HISS gives a defect pair of a silicon-for-arsenic substitution and a gallium-site vacancy in AsGa (total magnetic moment 0 μB for q = -2 and 1 μB for q = -3) (remark: the pair isn't bound at some charges; such barriers missed their lab check, and real ones can be far lower) a Marcus activation energy for electron capture by the defect in charge state -2 of 0.04 eV.
HISS gives an antimony-for-yttrium substitution in cubic O<sub>3</sub>Y<sub>2</sub> in Ia-3 (6-fold O-coordinated Y site, mean distance 2.28 Å, total magnetic moment 0 μB for q = +2 and 1 μB for q = +1) (remark: one charge is never the lowest (negative U); such barriers missed their lab check, and real ones can be far lower) a Marcus activation energy for electron capture by the defect in charge state +2 of 0.01 eV.
HSE06 hybrid DFT predicts that C on O's site in monoclinic ZrO2 in P21/c (on the O site with 3 Zr neighbours at a mean 2.09 Å, net spin 2 μB at charge +2 and 1 μB at charge +1, in a metastable form at charge +1) (remark: one charge is never the lowest (negative U); the spin is unsure; such barriers missed their lab check, and real ones can be far lower) has a Marcus activation energy for electron capture by the defect in charge state +2 of 0.35 eV.
HSE06 hybrid DFT predicts that Al on Si's site next to C on Si's site in α-quartz SiO2 in P3221 (net spin 1 μB at charge 0 and 0 μB at charge -1) (remark: the carrier changes its orbital on the way; one vibration describes it poorly; such barriers missed their lab check, and real ones can be far lower) has a hole capture barrier from Marcus theory (initial charge state -1) of 0.00 eV.
r2SCAN meta-GGA predicts that a ruthenium-for-cadmium substitution in CdTe (total magnetic moment 0 μB for q = +2 and 1 μB for q = +1) (remark: such barriers missed their lab check, and real ones can be far lower) has a Marcus activation energy for electron capture by the defect in charge state +2 of 0.74 eV, a ΔE<sub>b</sub> for hole capture, q = +1 (classical, from potential energy curves along the configuration coordinate) of 0.01 eV and a hole capture barrier from Marcus theory (initial charge state +1) of 0.01 eV.
r2SCAN meta-GGA gives a cobalt-for-silicon substitution in zinc blende CSi (μ<sub>tot</sub>(q = 0) = 3 μB, μ<sub>tot</sub>(q = -1) = 4 μB, q = 0 in a metastable atomic configuration) (remark: a lower electronic state was found; the spin is unsure; the carrier changes its orbital on the way; such barriers missed their lab check, and real ones can be far lower) a Marcus activation energy for electron capture by the defect in charge state 0 of 0.19 eV and a hole capture barrier from Marcus theory (initial charge state -1) of 0.26 eV.
DD-r²SCAN gives Mg on Si's site next to interstitial H in β-Si3N4 in P63/m (net spin 1 μB at charge 0 and 0 μB at charge -1, in a metastable form at charge -1) (remark: such barriers missed their lab check, and real ones can be far lower) a hole capture barrier from Marcus theory (initial charge state -1) of 0.07 eV.
r2SCAN meta-GGA predicts that an antimony-for-nitrogen substitution in AlN (total magnetic moment 2 μB for q = +2 and 1 μB for q = +1) (remark: the spin is unsure; such barriers missed their lab check, and real ones can be far lower) has a hole capture barrier from Marcus theory (initial charge state +1) of 0.04 eV.